First-principles data

- hydroxylated (0001) slab of wurtzite ZnO (bridging OH: 5.6 nm⁻²), surface Zn atom (bonded to 3 O; 1.4 Å below the adsorbate-free surface's top heavy atom) beside intact adsorbed SiH4, adsorbed at an areal density of 0.92/nm²: r2SCAN ΔSCF on r2SCAN+rVV10 geometries (remark: its lab check passed, but had no case like this; the slab has an unscreened polarization field; the slab's own field lowers the top's lines by roughly 0.2 eV against the substrate's; at best metastable, as a reacted form is lower; a bond of the surface opens) Zn 2p3/2 core-level shift with respect to the substrate line 0.50 eV, Zn 2p3/2 CLS in the initial-state approximation, relative to the substrate peak 0.64 eV
- zinc-blende ZnS(110) with one H2S per outermost Zn, two thirds intact and one third as SH + H, surface Zn atom (bonded to 3 S, and to Cl of the adsorbate; 2.1 Å below the adsorbate-free surface's top heavy atom) beside reacted HfCl4 (turned into Cl4H2HfS (with H2S from the slab, on S and Zn)), adsorbed at an areal density of 0.82/nm²: PBEsol ΔSCF on r2SCAN+rVV10 geometries (remark: its lab check passed, but had no case like this; the surface is metastable, as it has a lower form; other products may be lower) Zn 2p3/2 core-level shift with respect to the substrate line 0.04 eV